transition-state theory on r2SCAN+rVV10 run on bare W(110) surface, AlCl3 adsorbed on a full inhibitor layer of (dimethylamino)trimethylsilane (bound by SiMe3(NMe2) → SiC5H14N* + ½ H2; 2.0 per nm²), cell footprint 1.48 nm², gas pressure set to 10 Pa (remark: not checked against measurements; with estimated vibrations) finished: log10(equilibrium coverage) of the molecularly adsorbed species at 250 °C, as a fraction of sites and with reactions neglected = -0.2
transition-state theory on r2SCAN+rVV10 run on amorphous SiO2 film surface with an areal OH density of 4.1/nm², MoF6 adsorbed on a full inhibitor layer of trimethoxy(propyl)silane (bound by Si(nPr)(OMe)3 + H* → SiC5H13O2* + CH4O; 2.8 per nm²), cell footprint 1.45 nm², gas pressure set to 10 Pa (remark: not checked against measurements; one patch of a glass that a learned potential made; the slab has a lower form; with estimated vibrations) finished: log10(equilibrium coverage) of the molecularly adsorbed species at 400 °C, as a fraction of sites and with reactions neglected = -9.8
transition-state theory on rev-vdW-DF2//r2SCAN+rVV10 run on amorphous Si3N4 with surface densities of 4.3 NH2 and 4.3 NH per nm², H2O adsorbed on a full inhibitor layer of benzotriazole (bound by benzotriazole + NH2* → C6H4N3* + NH3; 3.4 per nm²), cell footprint 1.16 nm², gas pressure set to 10 Pa (remark: r2SCAN+rVV10 missed its lab check on layers' densities and losses; one patch of a glass that a learned potential made; the slab has a lower form) finished: log10(equilibrium coverage) of the molecularly adsorbed species at 250 °C, as a fraction of sites and with reactions neglected = -6.5
transition-state theory on r2SCAN+rVV10 run on bare Cu(111) surface, bis(cyclopentadienyl)ruthenium adsorbed on a full inhibitor layer of acetylacetone (enol) (bound by Hacac → C5H7O2* + ½ H2; 2.7 per nm²), cell footprint 1.48 nm², gas pressure set to 10 Pa (remark: not checked against measurements; the inhibitors move aside, over an unknown barrier; with estimated vibrations) finished: log10(equilibrium coverage) of the molecularly adsorbed species at 250 °C, as a fraction of sites and with reactions neglected = -7.6
transition-state theory on r2SCAN+rVV10 run on bare Mo(110) surface, triethylaluminium adsorbed on a full inhibitor layer of (dimethylamino)trimethylsilane (bound by SiMe3(NMe2) → SiC5H14N* + ½ H2; 2.0 per nm²), less one molecule per cell,, cell footprint 1.54 nm², gas pressure set to 10 Pa (remark: not checked against measurements; with estimated vibrations) finished: log10(equilibrium coverage) of the molecularly adsorbed species at 250 °C, as a fraction of sites and with reactions neglected = 0.0
transition-state theory on r2SCAN+rVV10 run on bare Ru(0001), tetrakis(dimethylamido)titanium adsorbed on a full inhibitor layer of aniline (bound by aniline → C6H6N* + ½ H2; 1.9 per nm²), 1.57 nm² cell, gas at 10 Pa (remark: not checked against measurements; with estimated vibrations) finished: log10(equilibrium coverage) of the molecularly adsorbed species at 250 °C, as a fraction of sites and with reactions neglected = -6.3
transition-state theory on ωB97M-V//r2SCAN+rVV10 run on amorphous HfO2 film surface with an areal OH density of 6.7/nm², H2 adsorbed on a full inhibitor layer of butylphosphonic acid (bound by BuPO3H2 + OH* → PC4H10O3* + H2O; 3.3 per nm²), cell footprint 1.19 nm², gas pressure set to 10 Pa (remark: r2SCAN+rVV10 missed its lab check on layers' densities and losses; one patch of a glass that a learned potential made) finished: log10(equilibrium coverage) of the molecularly adsorbed species at 250 °C, as a fraction of sites and with reactions neglected = -6.5
transition-state theory on HSE06-D3(BJ)//r2SCAN+rVV10 run on amorphous Al2O3 film surface with an areal OH density of 7.2/nm², MoCl5 adsorbed on a full inhibitor layer of isopropanol (bound by iPrOH + OH* → C3H7O* + H2O; 3.6 per nm²), less one molecule per cell,, cell footprint 1.11 nm², gas pressure set to 10 Pa (remark: not checked against measurements; one patch of a glass that a learned potential made; the slab has a lower form; with estimated vibrations) finished: log10(equilibrium coverage) of the molecularly adsorbed species at 400 °C, as a fraction of sites and with reactions neglected = -8.5
transition-state theory on r2SCAN+rVV10 run on bare Pt(111) surface, HfCl4 adsorbed on a full inhibitor layer of acetic acid (bound by AcOH → C2H3O2* + ½ H2; 7.2 per nm²), less one molecule per cell,, cell footprint 1.67 nm², gas pressure set to 10 Pa (remark: not checked against measurements; with estimated vibrations) finished: log10(equilibrium coverage) of the molecularly adsorbed species at 250 °C, as a fraction of sites and with reactions neglected = -2.1
transition-state theory on HSE06-D3(BJ)//r2SCAN+rVV10 run on Cu2O(100) slab with 5.6 bridge-bonded OH per nm² (native Cu oxide model), MoO2Br2 adsorbed, cell footprint 1.43 nm², gas pressure set to 10 Pa (remark: not checked against measurements; an electron probably moves on adsorption) finished: log10(equilibrium coverage) of the molecularly adsorbed species at 250 °C, as a fraction of sites and with reactions neglected = -1.3
transition-state theory on r2SCAN+rVV10 run on bare TiSi2 (C54) (001), tricarbonyl(trimethylenemethane)ruthenium adsorbed on a full inhibitor layer of butylphosphonic acid (bound by BuPO3H2 → PC4H10O3* + H*; 3.8 per nm²), cell footprint 1.57 nm², gas pressure set to 10 Pa (remark: not checked against measurements; the slab has a lower form; with estimated vibrations) finished: log10(equilibrium coverage) of the molecularly adsorbed species at 250 °C, as a fraction of sites and with reactions neglected = -7.5
transition-state theory on r2SCAN+rVV10 run on amorphous MoO3 with 4.1 OH per nm² (a model of molybdenum's native oxide), Hf(NO3)4 adsorbed, 1.46 nm² cell, gas at 10 Pa (remark: not checked against measurements; one patch of a glass that a learned potential made) finished: log10(equilibrium coverage) of the molecularly adsorbed species at 250 °C, as a fraction of sites and with reactions neglected = -4.5
transition-state theory on r2SCAN+rVV10 run on H-capped silicon (100)-(2×1) surface, one H on each atom of the dimers, (dimethylamino)trimethylsilane adsorbed, cell footprint 1.18 nm², gas pressure set to 10 Pa (remark: not checked against measurements) finished: log10(equilibrium coverage) of the molecularly adsorbed species at 250 °C, as a fraction of sites and with reactions neglected = -9.3